| Formula | Case | Functional | Remark | Result |
|---|---|---|---|---|
| H3PO4-induced splitting of the Si–N bond in a water-solvated silicon nitride cluster (Si(OH)3-NHSiH3) | no further explicit waters, etchant at 1 mol/L, associative path | r2SCAN-D4/SMD//B3LYP-D4 | this method missed its lab check | free energy of the pre-reaction complex with respect to the isolated reactants at 25 °C 9.4 kJ/mol; Gibbs free energy change at 25 °C from the separated reactants to transition state 1 (Si-O bond-forming step) 24.5 kJ/mol; ΔG(separated reactants → intermediate adduct) at 25 °C -8.4 kJ/mol; free energy of the second transition state (Si–N bond breaking) relative to the isolated reactants at 25 °C 2.7 kJ/mol; Gibbs free energy change from the separated reactants to the product complex at 25 °C -52.1 kJ/mol |
| the aqueous cleavage of the Zn-O bond of Zn(OH)(H2O)2-OGa(OH)2(H2O) (a cluster model of an oxide of In, Ga, Zn or Sn, such as IGZO or ITO) by oxalic acid | 3 further explicit waters, etchant at 1 mol/L, a path on which the metal first binds the new group | ωB97M-V/SMD//B3LYP-D4 | this method missed its lab check; includes the metal's uptake of water; the metal may hold too few waters; forms with a further bridge, which can be much lower, were left out | free energy of the pre-reaction complex with respect to the isolated reactants at 25 °C -67.0 kJ/mol; ΔG of the first intermediate (bond unbroken, new non-aqua ligand on the metal) vs. separated reactants at 25 °C -72.6 kJ/mol; Gibbs free energy change ΔG on going from the separated reactants to the second TS (Zn–O bond formation) at 25 °C -51.1 kJ/mol; relative Gibbs energy ΔG of INT2 (bond uncleaved, incoming non-water group bound to the metal, 25 °C, separated reactants as zero) -75.1 kJ/mol; Gibbs free energy change from the isolated reactants to transition state 3 (zinc–oxygen bond scission) at 25 °C -47.3 kJ/mol |
| the aqueous cleavage of the Si-N bond of Si(NH2)3-NH2 (a cluster model of silicon nitride) by OH⁻ | 1 further explicit water, etchant at 1 mol/L, associative path | ωB97M-V/SMD//B3LYP-D4 | this method missed its lab check; a structure keeps a stray imaginary mode; with so few waters the separated reactants lie too high, so the etchant seems too reactive | free energy of the pre-reaction complex with respect to the isolated reactants at 25 °C 22.4 kJ/mol |
| the aqueous cleavage of the Si-Si bond of SiH3-SiH3 (a cluster model of silicon) by OH⁻ | 4 further explicit waters, etchant at 1 mol/L, associative path | r2SCAN-D4/SMD//B3LYP-D4 | this method missed its lab check | free energy of the pre-reaction complex with respect to the isolated reactants at 25 °C 28.9 kJ/mol; Gibbs free energy change at 25 °C from the separated reactants to transition state 1 (Si-O bond-forming step) 44.3 kJ/mol; free energy of intermediate 1 (adduct) at 25 °C with respect to the separated reactants 36.1 kJ/mol; ΔG_TS2 (Si-Si breaking, T = 25 °C, relative to the free reactants) 50.4 kJ/mol; free energy of intermediate 2, with the bond cleaved and a new group on the centre, relative to the isolated reactants at 25 °C 30.0 kJ/mol; relative Gibbs energy of the third transition state (hydrogen transfer, 25 °C, separated reactants = 0) 23.4 kJ/mol |